Computed values

HSE06 on r2SCAN geometries run on amorphous InGaZnO4, O atom (bonded to 1 In, 2 Ga and 1 Zn; 2.78 Å from the defect) at an O vacancy holding two H (charge +2; as one H on metal and a hydroxyl; the missing O was bonded to 2 Ga and 1 Zn; nearest metals Ga at 1.8 Å, Ga at 1.9 Å, Zn at 2.5 Å, Zn at 3.9 Å and Ga at 3.9 Å) (remark: such values missed their lab check; a learned potential made the glass) finished: ¹⁷O quadrupole coupling C_Q (eQV_zz/h) = 3.76 MHz
LDA on r2SCAN+rVV10 geometries run on free-standing (100)-oriented anatase TiO2 film (I41/amd, 7 cation layers thick), bare (remark: not checked against measurements; these methods wrongly put other TiO2 phases below rutile) finished: total energy minus that of the bulk rutile (P42/mnm) phase = 268.6 meV per cation, E_bulk(parent crystal) − E_bulk(rutile, P42/mnm) = -35.8 meV per cation